Computed values

| Crystal | Symmetry | Case | Functional | Density of states within about 0.2 eV of the Fermi level [states/eV per atom] |
|---|---|---|---|---|
| BaMgZn2Ga2 | P-3m1 | (11-20)-oriented surface, 4.4 Å film | rev-vdW-DF2 | 0.480 |